Calculated properties

* silicon (Si), Au-Sb pair (Au_Si–Sb_Si), charge +1, spin 1/2, about Cs symmetry, nucleus: Sb with 3 Si at 2.53 to 2.54 Å and 1 Au at 2.61 Å, part of the defect, 4.08 Å from the atom with the most spin: HSE06 hybrid DFT (remark: the ground state is unsure; the isotropic part lacks core polarization) ¹²¹Sb HFC tensor principal value closest to zero -25.3 MHz, intermediate-magnitude principal value of the ¹²¹Sb hyperfine tensor -48.8 MHz, largest-magnitude principal value of the ¹²¹Sb hyperfine tensor -51.7 MHz